* YSiF7 (P21): DFT (r2SCAN) E_form -3.9 eV atom⁻¹